Cs2Mg3W4O16 (I-42d), element: Mg
functional: harmonic phonons in HSE06 (as a correction to r2SCAN's)
remark: relaxed again to an a axis 8% longer than its try's
wavenumber of the lowest-lying q = 0 optical phonon at the HSE06 level (negative for an unstable mode): 15 1/cm
highest Γ-point phonon frequency without LO-TO splitting (HSE06): 1030 1/cm
lowest phonon frequency at cell-doubling wavevectors (HSE06, negative if imaginary): 13 1/cm
wavenumber of the largest imaginary mode at the HSE06 level (written as negative, 0 if absent): 0 1/cm
highest phonon wavenumber from the HSE06 hybrid functional: 1032 1/cm
⟨ωph⟩ (HSE06): 365 1/cm

AlC2P (I-42d)
functional: harmonic phonons in HSE06 (as a correction to r2SCAN's)
wavenumber of the lowest-lying q = 0 optical phonon at the HSE06 level (negative for an unstable mode): 356 1/cm
highest Γ-point phonon frequency without LO-TO splitting (HSE06): 908 1/cm
lowest HSE06 phonon frequency among modes that double the primitive cell (negative if imaginary): 237 1/cm
wavenumber of the largest imaginary mode at the HSE06 level (written as negative, 0 if absent): 0 1/cm
⟨ωph⟩ (HSE06): 589 1/cm
high-to-low edge ratio of the lowest-lying vibrational band gap with the HSE06 hybrid functional (1 for a gapless spectrum): 1.06

Sr2Ir3O8 (C2/m), element: Sr
functional: harmonic phonons in HSE06 (with PBEsol+U's Born charges)
wavenumber of the lowest-lying q = 0 optical phonon at the HSE06 level (negative for an unstable mode): 119 1/cm
highest Γ-point phonon frequency without LO-TO splitting (HSE06): 687 1/cm
lowest phonon frequency at cell-doubling wavevectors (HSE06, negative if imaginary): 45 1/cm
wavenumber of the largest imaginary mode at the HSE06 level (written as negative, 0 if absent): 0 1/cm
highest phonon wavenumber from the HSE06 hybrid functional: 697 1/cm
⟨ωph⟩ (HSE06): 364 1/cm

Zn2SnSiN4 (I-4), element: Sn
functional: harmonic phonons in HSE06 (as a correction to r2SCAN's)
wavenumber of the lowest-lying q = 0 optical phonon at the HSE06 level (negative for an unstable mode): 167 1/cm
highest Γ-point phonon frequency without LO-TO splitting (HSE06): 813 1/cm
lowest phonon frequency at cell-doubling wavevectors (HSE06, negative if imaginary): 109 1/cm
wavenumber of the largest imaginary mode at the HSE06 level (written as negative, 0 if absent): 0 1/cm
highest phonon wavenumber from the HSE06 hybrid functional: 891 1/cm
⟨ωph⟩ (HSE06): 434 1/cm